First-principles data

r2SCAN meta-GGA predicts that an O atom (bonded to 2 In, 1 Ga and 1 Zn; 3.57 Å from the defect) at interstitial H (charge -1; as a hydroxyl; nearest metals Ga at 2.6 Å, Ga at 2.6 Å, Zn at 3.1 Å, Zn at 3.1 Å and Zn at 3.2 Å) in amorphous InGaZnO4 cooled from the melt at 3 K/ps (remark: such values missed their lab check; a learned potential made the glass; metals trap two of the electrons, and in HSE06 such forms are almost never as stable as charge +1; includes a lasting rearrangement of the glass) has a quadrupole coupling C_Q of ¹⁷O of 2.38 MHz and a field-gradient asymmetry η of 0.42.